Simulation summary

Calculations on Eu3IrO7 in Cmcm with DFT (r2SCAN) yield a volume of 13.3 Å³ per atom. Calculations on Hf2VAl3 in R-3m with DFT (r2SCAN) yield a volume of 17.3 Å³ per atom. With r²SCAN+rVV10, we obtain for NH4I3 in Pnma a volume of 20.9 Å³ per atom. With DFT (r2SCAN), we obtain for RbYbF3 in Pm-3m a volume of 18.7 Å³ per atom.